Computed values

| crystal | space group | case | functional | remark | result |
|---|---|---|---|---|---|
| M'-type GdO4Ta | - | substitutional zirconium impurity at the tantalum site, substituted fraction x = 1/4 | PBEsol | - | total spin magnetic moment of the cell 27 μ_B; largest atomic spin magnetic moment 6.772 μ_B |
| CdMgTe3Zn | #156 | substitutional boron impurity at the zinc site, substituted fraction x = 1/4 | PBE | doubtful: the moment doesn't fit the electron count, so bands are partly filled on this k-mesh | total spin magnetic moment of the cell 0.556 μ_B; largest atomic spin magnetic moment 0.122 μ_B |
| α-Cl3Ti | - | substitutional cadmium impurity at the titanium site, 25% Cd substitution | PBEsol | - | total spin magnetic moment of the cell 1.926 μ_B; largest atomic spin magnetic moment 0.855 μ_B |
| GeN4Si2 | #6 | neutral nitrogen vacancy defect (site 8 of 8), supercell size: 28 atoms | LDA | doubtful | total spin magnetic moment of the cell 0.305 μ_B; largest atomic spin magnetic moment 0.065 μ_B |
| CoMoSi | #216 | substitutional ruthenium impurity at the cobalt site, 25% Ru substitution | r2SCAN | - | total spin magnetic moment of the cell 2.29 μ_B; largest atomic spin magnetic moment 0.396 μ_B |
| rutile F2Mg | - | substitutional silver impurity at the magnesium site, +1.5% biaxial strain in the (001) plane, 1/8 doping | AM05 | - | total spin magnetic moment of the cell 1 μ_B; largest atomic spin magnetic moment 0.559 μ_B |
| MoO3-II | #11 | substitutional niobium impurity at the molybdenum site, substituted fraction x = 1/8 | rev-vdW-DF2 | doubtful | total spin magnetic moment of the cell 0.145 μ_B; largest atomic spin magnetic moment 0.074 μ_B |
| AuInPd2Sn | #156 | substitutional iron impurity at the palladium site (next to 3 Au, 2 In, 3 Pd and 3 Sn), substituted fraction x = 1/12 | PBEsol | doubtful | total spin magnetic moment of the cell 1.872 μ_B |